Calculated properties

RPBE//rev-vdW-DF2 gives the reaction CHCHC* → CHC* + CH* on Ru/Si-terminated CsCl-type RuSi(110) precovered with 14.4 Si per nm² (0.97 nm² cell) (remark: the barrier may be far too high, as the path may not begin at the reactant's lowest pose; the surface itself rearranges) an activation barrier from the adsorbed reactant of 2.10 eV and an energy of the transition state less that on the clean surface, both relative to the gas of 0.14 eV.